Calculations on NbScO$_4$ in I-4, tetragonal with r²SCAN, of the electrons alone, at long wavelengths yield a refractive index n of 2.269 and a birefringence δ of 0.137.
With r²SCAN, of the electrons alone, at long wavelengths, we obtain for Ca$_2$H$_2$S$_3$ in P-3m1, trigonal a refractive index n of 1.916 and a birefringence δ of 0.069.
Calculations on LiSiBO$_4$ in R3, rhombohedral with r²SCAN, of the electrons alone, at long wavelengths yield a refractive index n of 1.625 and a birefringence δ of 0.014.
With PBE-D3, we obtain for Zn ZIF with F at position 2 and H at 4 and 5 an index of refraction of 1.291 and a calculated density of 0.958 g/cc.
With PBE perturbation theory, we obtain for ITW-type SiGeO4 with 1 CF2 bridges an index of refraction of 1.506.
Calculations on Be-based ZIF with H at ring position 2 and Cl at ring positions 4 and 5 with PBE-D3 yield an index of refraction of 1.511, a static dielectric constant ε$_s$ of 2.53 and a diameter of the largest included sphere (D$_i$) of 7.29 Å.
Calculations on CaRuZnH6 in F-43m with PBEsol, of the electrons alone yield a refractive index n of 2.566 and a birefringence δ of 0.000.